Within HSE06, the (100) MoSiZr surface (space group Pnma) (d_slab = 10.4 Å) is found to have an average DOS within approximately ±0.2 eV of the Fermi level of 0.465 states/eV per atom. An indium dopant on a tin site (In_{Sn}) in IrSn₂ (space group Fm3̄m) (substitution level 1/16) was studied in r2SCAN+D3(BJ)+SOC, where its average DOS within approximately ±0.4 eV of the Fermi level equals 0.397 states/eV per atom.